Simulation summary

A Ti-for-Hf substitution (Ti_Hf) in zircon-type HfSiO₄ (charge +1, spin 1/2, about C1 symmetry, nucleus: O with 1 Si at 1.67 Å and 1 Hf at 2.13 Å, with the most spin) was studied in r2SCAN on HSE06 geometries, where its ¹⁷O quadrupole coupling constant equals -9.11 MHz and its spin-up minus spin-down electron count in the atom's Voronoi cell equals 0.559 electrons. The reaction Si-O + HCl → Si-Cl + H-O of one molecule with one Si-O bond in densified non-crystalline SiO₂ (one representative site, d(Si–O) = 1.63 Å, ∠Si–O–Si = 124°, attacked Si bound to 4 O, leaving O to 2 Si) was studied in r2SCAN on r2SCAN+rVV10 geometries (remark: barely checked against measurements; the glass is a bond-switching model; probably about 0.2 eV too low, to judge by coupled cluster on molecules; the attacked bond doesn't fully break), where its ΔE‡ (relative to the separated gas molecule and glass) equals 2.58 eV and its ΔE‡ relative to the molecule's lowest minimum beside the bond equals 0.93 eV. Within B3LYP-D4/C-PCM, the first intermediate in the aqueous cleavage of the Si-N bond of SiF2-NH in the ring SiF2NH(SiH2NH)3 (a cluster model of silicon nitride) by F⁻ (3 further explicit waters, etchant at 1 mol/L, associative path; at this point: adduct) is found to have a Si-N bond distance (bond to the leaving group) of 1.744 Å, a silicon–oxygen distance in the new bond of 1.682 Å and an angle between the newly bound group and the leaving group at the reaction center of 120 deg. Within LAK with a full core hole on r2SCAN geometries, an O atom (of a hydroxyl; neighbours Zn at 1.89 Å (which has 4 O), Zn at 1.94 Å (4 O), Zn at 2.05 Å (4 O); H at 1.060 Å; 1.06 Å from the defect) at interstitial H (charge +1; as a hydroxyl; nearest metals Zn at 2.4 Å, Zn at 2.4 Å, Zn at 2.5 Å, Zn at 2.6 Å and In at 2.6 Å) in amorphous indium-zinc oxide (1:2 In:Zn) (remark: such values missed their lab check; a learned potential made the glass) is found to have an O K-edge onset energy relative to that of the same atom in the defect-free cell of 1.39 eV and a shift in the center of gravity of the O K-edge absorption relative to the same atom without the defect of 1.20 eV. A Ga atom (neighbours O at 1.90, 1.94, 1.95, 2.17 and 2.33 Å; H at 1.58 Å; nearest metal Ga at 2.96 Å; 1.58 Å from the defect) at an O vacancy holding one H (charge -1; as H on metal; the missing O was bonded to 4 Ga; nearest metals Ga at 1.4 Å, Ga at 1.8 Å, Ga at 2.3 Å, Ga at 2.5 Å and Ga at 3.3 Å) in amorphous indium-gallium oxide (1:5 In:Ga) was studied in DFT (r2SCAN) (remark: not checked against measurements; a learned potential made the glass; it may ionize in a larger cell; metals trap two of the electrons, and in HSE06 such forms are almost never as stable as charge +1; without the cell's charged background, about 0.2 eV higher per unit of positive charge; with the core hole its sign may differ), where its initial-state Ga 1s core-level shift (CLS) from the mean Ga binding energy in the defect-free film equals -0.59 eV and its ΔEB(Ga 1s, initial state) with respect to the same site in the defect-free cell equals -0.54 eV. A Mo-for-Pd substitution (Mo_Pd) in hexagonal Pd₂Si [P-62m, #189] (most stable of the symmetry-inequivalent sites, chemical-potential limits from the pure elements or the onset of spontaneous vacancies, other compounds neglected) was studied in optB86b-vdW on r2SCAN geometries (remark: not checked against measurements), where its heat of solution of bulk molybdenum at the Pd-rich limit equals 1.75 eV and its heat of solution of bulk molybdenum at the Si-rich limit equals 0.74 eV. Within DFT-PBEsol, the band of the rock of CH3 bonded to Al and Rh (the higher in wavenumber of 2 such; one mode per cell) at the reacting site before the step Cl* + AlMe2* → AlMe2Cl (earlier: AlMe2Cl monomer dissociates at its bond to Cl) on adsorbate-free Rh(111) (simulation cell of 1.0 nm²) (remark: not checked against measurements) is found to have an infrared intensity per cell for polarization perpendicular to the surface of 0.0 km/mol. Within ωB97M-V//ωB97X-D3(BJ), the product complex for the gas-phase ligand-exchange reaction Al(C₂H₅)₃ + SiCl(CH₃)₃ → Al(C₂H₅)₂Cl + Si(CH₂CH₃)(CH₃)₃ (multiplicity = 1) (remark: not checked against measurements) is found to have a relative enthalpy ΔH at 298 K (isolated reactants taken as zero) of -97.0 kJ/mol.